First-principles data

| compound | symmetry | case | theory | remark | result |
|---|---|---|---|---|---|
| gas-phase reaction HfCl4 + HF → HfFCl3 + HCl | - | - | CCSD(T)//PBE0-D3(BJ) | - | reaction enthalpy at 298 K -25.0 kJ/mol |
| am-InGaZnO4 | - | O atom (bonded to 1 Ga and 2 Zn; 3.78 Å from the defect) at interstitial H (charge -1; as a hydroxyl; nearest metals Zn at 2.6 Å, Zn at 2.7 Å, In at 2.7 Å, Ga at 3.1 Å and Ga at 3.3 Å) | DFT (r2SCAN) | not checked against measurements; a learned potential made the glass; metals trap two of the electrons, and in HSE06 such forms are almost never as stable as charge +1; includes a lasting rearrangement of the glass; without the cell's charged background, about 0.2 eV higher per unit of positive charge; with the core hole its sign may differ | initial-state O 1s core-level binding energy shift relative to the O average in the defect-free film -0.21 eV; defect-induced initial-state shift in the O 1s binding energy of the same atom 0.06 eV |
| the gas-phase silylation CoCp(CO)2 + SiH4 → Co(SiH3)(CO)2 + CpH | - | - | PW6B95-D3(BJ) on a saddle from the learned potential OrbMol-v2 | not checked against measurements; DFT didn't confirm this saddle | singlet TS electronic energy with respect to the isolated reactants 201.2 kJ/mol |
| cubic GaP | F-43m | interstitial hydrogen at an intrinsic stacking fault on the (111) plane, q = +1 | r²SCAN (VASP) | not checked against measurements; uncertain by about 0.005 eV from the potential step across the fault | minimum segregation energy over sites in the planar fault, for the side of the polar fault on which the defect has the lower energy, negative if bound to the fault -0.055 eV |
| bare amorphous HfO2 | - | MoCl5 adsorbed, 1.19 nm² cell | HSE06-D3(BJ)//r²SCAN+rVV10 | not checked against measurements; one patch of a glass that a learned potential made | energy of molecular adsorption, with negative values meaning bound -3.57 eV |
| bare Cu(100) | - | ordered monolayer of the thiol C11H24OS (R-SH → RS* + ½ H2, R = 11-hydroxyundecyl) | r²SCAN+rVV10 on rev-vdW-DF2 geometries | this kind of calculation missed its lab check; without the metal adatoms that real thiolates bind | grafting density giving the lowest per-molecule energy (of 3.94, 4.51 and 5.26) 3.94 molecules/nm² |
| amorphous GaZnO_x (Ga/Zn = 1/1) | - | O atom (bonded to 1 Ga and 3 Zn; 2.77 Å from the defect) at interstitial H (charge -1; as a hydroxyl; nearest metals Ga at 2.4 Å, Zn at 2.4 Å, Zn at 2.7 Å, Zn at 3.1 Å and Zn at 3.2 Å) | DFT (r2SCAN) | such values missed their lab check; a learned potential made the glass; metals trap two of the electrons, and in HSE06 such forms are almost never as stable as charge +1; includes a lasting rearrangement of the glass | C_Q(¹⁷O) 4.36 MHz; EFG asymmetry parameter η 0.84 |
| cubic BP | - | boron-site cobalt, defect charge +1, spin moment 1 μ_B, phonon-electron scattering not included | HSE06 (partly with r²SCAN force constants) + T-matrix and Boltzmann transport | the same calculation in r2SCAN missed its lab check on dopants that give free carriers; leaves out scattering by the defect's spin or reorientation; rough, as it's largely extrapolated to long waves; rough, as its spin state depends on the k-points | phonon thermal conductivity at room temperature and a defect density of 1 × 10²¹ cm⁻³ 26.1 W m-1 K-1 |